Formula  System  Theory  Remark  Result
surface reaction Co(CH2CCH2)(CO)_ads → Co(CO)_ads + CH2CCH2_ads over Co(0001)  -  harmonic transition-state theory on rev-vdW-DF2  this method missed its lab check on barriers; the saddle has no imaginary mode on a rigid slab  200 °C forward rate constant, log10(k/s⁻¹) 5.9; 300 °C forward rate constant, log10(k/s⁻¹) 7.2; 400 °C forward rate constant, log10(k/s⁻¹) 8.2
the reaction Al(CH3CH(CH2)CH3)(N(CH3)2)* → Al(N(CH3)2)* + CH3CH(CH2)CH3* on Al-terminated D023-ZrAl3(110)  -  harmonic transition-state theory on rev-vdW-DF2  this method missed its lab check on barriers  200 °C forward rate constant, log10(k/s⁻¹) 4.1; 300 °C forward rate constant, log10(k/s⁻¹) 5.6; 400 °C forward rate constant, log10(k/s⁻¹) 6.7; log₁₀(k_−1/s⁻¹), reverse step, per site with θ = 1 for each reacting adsorbate, T = 300 °C 10.6
AlH2Br* → AlH2* + Br* on W(110)  -  harmonic transition-state theory on r²SCAN+rVV10//rev-vdW-DF2  the same calculation in rev-vdW-DF2 missed its lab check on barriers  200 °C forward rate constant, log10(k/s⁻¹) 7.9; 300 °C forward rate constant, log10(k/s⁻¹) 8.7; 400 °C forward rate constant, log10(k/s⁻¹) 9.4; log₁₀(k_−1/s⁻¹), reverse step, per site with θ = 1 for each reacting adsorbate, T = 300 °C 7.0; reactive sticking coefficient at 300 °C (log10) 0.0
SiFI3* → SiI3* + F* on Si-terminated HfSi(210) (b < c < a)  -  harmonic transition-state theory on RPBE//rev-vdW-DF2  an adsorbate has partly split; it probably has a faster way to split  200 °C forward rate constant, log10(k/s⁻¹) -1.6; 300 °C forward rate constant, log10(k/s⁻¹) 0.8; 400 °C forward rate constant, log10(k/s⁻¹) 2.6; log₁₀(k_−1/s⁻¹), reverse step, per site with θ = 1 for each reacting adsorbate, T = 300 °C -3.9
H* transfer to an acac ligand of Ir(acac)2* giving Ir(acac)* + Hacac* on Ir(100)  Hacac: acetylacetone (enol), acac: acetylacetonate  harmonic transition-state theory on RPBE//rev-vdW-DF2  the saddle is only one stage's, and another may be higher; the barrier may be far too high, as the path may not begin at the reactant's lowest pose; DFT didn't follow the whole path; the saddle is mainly another motion than the bond's breaking  log₁₀(k1/s⁻¹), forward step, per site with θ = 1 for each adsorbed reactant, T = 200 °C -8.9; log₁₀(k1/s⁻¹), forward step, per site with θ = 1 for each adsorbed reactant, T = 300 °C -5.1; log₁₀(k1/s⁻¹), forward step, per site with θ = 1 for each adsorbed reactant, T = 400 °C -2.5; log₁₀(k_−1/s⁻¹), reverse step, per site with θ = 1 for each reacting adsorbate, T = 300 °C -4.5
reaction Co(CH3N(CH2)CH2CH2N(CH3)CH3)Cl2* → CoCl2* + CH3N(CH2)CH2CH2N(CH3)CH3* on Co/Si-terminated CoSi2(110)  -  harmonic transition-state theory on RPBE//rev-vdW-DF2  -  200 °C forward rate constant, log10(k/s⁻¹) 13.0; 300 °C forward rate constant, log10(k/s⁻¹) 13.1; 400 °C forward rate constant, log10(k/s⁻¹) 13.1; log₁₀(k_−1/s⁻¹), reverse step, per site with θ = 1 for each reacting adsorbate, T = 300 °C 11.1
SiH3N(CH3)2* → SiH2N(CH3)2* + H* on F-precovered, Si-terminated TaSi2(10-12) (15.7 F/nm²)  1.53 nm² cell  harmonic transition-state theory on optB88-vdW//rev-vdW-DF2  the same calculation in rev-vdW-DF2 missed its lab check on clean surfaces' barriers; the surface itself rearranges; the layer rearranges into a lower form than its reference; it may split as it lands; the layer has a lower arrangement that the search missed; the barrier may be too high, as the path starts above the reactants' lowest state; counts from the reactant's rearranged layer; the top may be too high, as its layer is in a higher form than the reactant's; the search may have missed a lower arrangement of the layer; may include a further rebuilding of the surface; may be too fast, as any rise to the separated fragments isn't counted  200 °C forward rate constant, log10(k/s⁻¹) 2.3; 300 °C forward rate constant, log10(k/s⁻¹) 4.1; 400 °C forward rate constant, log10(k/s⁻¹) 5.4
elementary step MoO(C6H6)* → Mo(C6H6)* + O* on O-covered Mo(110) with 10.7 preadsorbed O atoms per nm²  1.12 nm² cell  harmonic transition-state theory on rev-vdW-DF2  this method missed its lab check on clean surfaces' barriers; the layer rearranges into a higher form than its reference, and a lower one may exist; the layer has a lower arrangement that the search missed; the barrier may be far too high, as the path may not begin at the reactant's lowest pose; may be too fast, as any rise to the separated fragments isn't counted  400 °C forward rate constant, log10(k/s⁻¹) 0.6
the reaction cyclo[CH(SiI2)CHCHCHCH]* → (Cp)* + SiI2* on Sc/Si-terminated ScSi(010) (axes c < a < b)  -  harmonic transition-state theory on RPBE//rev-vdW-DF2  a reactant or product has no intact minimum; further bonds break past the saddle  200 °C forward rate constant, log10(k/s⁻¹) 9.0; 300 °C forward rate constant, log10(k/s⁻¹) 9.8; 400 °C forward rate constant, log10(k/s⁻¹) 10.3
reaction SiH2I2* → SiH2I* + I* on Co/Si-terminated CoSi(100) precovered with 1.9 (EtCp) per nm²  1.56 nm² cell  harmonic transition-state theory on r²SCAN+rVV10//rev-vdW-DF2  the same calculation in rev-vdW-DF2 missed its lab check on clean surfaces' barriers; it may split as it lands; the barrier may be too low, as DFT didn't follow the whole path; the slab's lower magnetic state isn't used  200 °C forward rate constant, log10(k/s⁻¹) 4.2; 300 °C forward rate constant, log10(k/s⁻¹) 5.7; 400 °C forward rate constant, log10(k/s⁻¹) 6.8
the reaction Rh(CH2CHCHCH2)(Cp)* → Rh(CH2CHCHCH)(Cp)* + H* on Rh(100)  -  harmonic transition-state theory on RPBE//rev-vdW-DF2  an adsorbate's ring lies on the surface, and has nearly left its metal; it probably has a faster way to split  200 °C forward rate constant, log10(k/s⁻¹) 7.0; 300 °C forward rate constant, log10(k/s⁻¹) 8.0; 400 °C forward rate constant, log10(k/s⁻¹) 8.8; log₁₀(k_−1/s⁻¹), reverse step, per site with θ = 1 for each reacting adsorbate, T = 300 °C 5.9
conversion of adsorbed Ta(N(CH3)2)4(NH3) into adsorbed Ta(N(CH3)2)4(NH2) plus adsorbed H on the N-terminated (10-11) surface of ε-TaN  -  harmonic transition-state theory on optB88-vdW//rev-vdW-DF2  the same calculation in rev-vdW-DF2 missed its lab check on barriers  200 °C forward rate constant, log10(k/s⁻¹) 9.4; 300 °C forward rate constant, log10(k/s⁻¹) 10.1; 400 °C forward rate constant, log10(k/s⁻¹) 10.5; log₁₀(k_−1/s⁻¹), reverse step, per site with θ = 1 for each reacting adsorbate, T = 300 °C -6.0